bare Ag(111), ordered monolayer of the alkyne C14H26 (R-C≡CH → RCC* + ½ H2, R = dodecyl), 5.56 molecules per nm², 2 per cell | rev-vdW-DF2 (remark: not checked against measurements) | SAM formation energy per molecule vs the unfunctionalized surface and gas-phase precursor (negative if exothermic) -1.00 eV | grafting energy per unit area from the vapour onto the ungrafted surface (negative = favourable) -5.6 eV/nm² | WF of the uncoated surface 4.77 eV
cubic Y2O3, Mn-for-Y substitution, Y sublattice position coordinated by 6 O atoms, mean separation 2.28 Å, total spin magnetization 4 μB (charge state 0), 5 μB (charge state -1) | HISS + one-dimensional multiphonon theory with HSE06 coupling (remark: other routes probably dominate; depends on where the coupling is taken; such values missed their lab check badly, and real capture can be far faster) | electron capture cross section by direct multiphonon emission at room temperature for the defect in charge state 0 5.9e-21 cm²
aqueous cleavage of the Si-C bond of Si(OH)2-CH2 in the ring Si(OH)2CH2(SiH2CH2) (a cluster model of SiC or SiCO) by HF, 3 additional explicit H₂O, etchant at 1 mol L⁻¹, associative reaction path | PBE0-D3(BJ)/SMD//B3LYP-D4 (remark: this method missed its lab check; the change with temperature is unreliable) | base-10 logarithm of the per-bond Eyring rate in s⁻¹ at 80 °C and an etchant concentration of 1 mol L⁻¹ -2.8
amorphous InGaZnO_x (In/Ga/Zn molar ratio 1/4/1), O atom (bonded to 3 Ga; 3.36 Å from the defect) at an O vacancy with one H 2.0 Å away (charge -1; as H on metal; the missing O was bonded to 1 In and 2 Ga; the metals nearest to the vacant site are Ga at 1.5 Å, In at 1.6 Å, Ga at 2.3 Å, Ga at 3.3 Å and Zn at 3.6 Å) | LAK on r2SCAN geometries (remark: such values missed their lab check; a learned potential made the glass; metals trap two of the electrons, and in HSE06 such forms are almost never as stable as charge +1) | electric quadrupole coupling constant C_Q of the O-17 nucleus 5.21 MHz
amorphous In-Ga-Zn oxide (In:Ga:Zn = 3:1:2), O atom (bonded to 2 In and 2 Zn; 2.93 Å from the defect) at an O vacancy (charge 0; the missing O was bonded to 3 In; nearest metals In at 1.9 Å, In at 1.9 Å, In at 2.3 Å, Zn at 3.5 Å and Zn at 3.5 Å) | r2SCAN meta-GGA (remark: such values missed their lab check; a learned potential made the glass) | electric quadrupole coupling constant C_Q of the O-17 nucleus 2.67 MHz | EFG asymmetry parameter η 0.49
standard-density a-SiO₂ network prepared by the bond-switch technique, reaction Si-O + HBr → Si-Br + H-O of one molecule with one Si-O bond, at a representative 1.6 Å Si–O bond, attacked Si coordinated by 4 O, leaving O by 2 Si, Si–O–Si angle 147°, before adsorption of the molecule | r2SCAN+rVV10 (remark: the glass is a bond-switching model) | Bader charge on the attacked Si atom 3.27 e | Bader charge of the leaving oxygen -1.63 e
SiH3SiH2 adsorbed on Ni-terminated δ-Ni2Si(100) (axes b < a < c) precovered with 22.9 Ni per nm², slab area 1.05 × 10⁻¹⁴ cm² per cell | r2SCAN+rVV10//rev-vdW-DF2 (remark: the same calculation in rev-vdW-DF2 missed its lab check on clean surfaces; may include the slab's own magnetism; a pose with a barely broken bond is lower; an adsorbed state may be short-lived) | E_form using SiH₄ gas and H₂ gas as references -2.97 eV
polar orthorhombic (Pca21) HfO2 with Si on 6.25% of the cation sites and Sn on 6.25% of the cation sites, stress-free, one quasi-random Hf28Si2Sn2O64 cell, single domain, axis 1 the long one and 3 along the polarization as counted from fluorite | DFT (PBEsol) (remark: not checked against measurements; the polar phase is strongly distorted; uncertain, as one strain is very soft) | 33 component of the piezoelectric strain tensor d -10.7 pm/V | 31 component of the piezoelectric strain tensor d -21.7 pm/V | 32 component of the piezoelectric strain tensor d 3.2 pm/V | 15 component of the piezoelectric strain tensor d -37.2 pm/V | 24 component of the piezoelectric strain tensor d 18.8 pm/V